Simulation summary

Task: estimate the HSE06 result for Ge on Si's site next to interstitial Si in diamond cubic Si (space group Fd-3m) (charge -1, spin 1/2, about Cs symmetry, nucleus: Si with 4 Si at 2.35 to 2.37 Å, 5.24 Å from the atom with the most spin, mean of 2 alike) (remark: probably depends on the cell's size; sensitive to the k-mesh; rough, as it's sensitive to the k-mesh; the isotropic part lacks core polarization).
Answer: ²⁹Si principal hyperfine coupling constant (smallest in magnitude) -4.50 MHz, ²⁹Si hyperfine parameter A_2 (principal values ordered by magnitude) -4.91 MHz and largest-magnitude principal component of A(²⁹Si) -9.55 MHz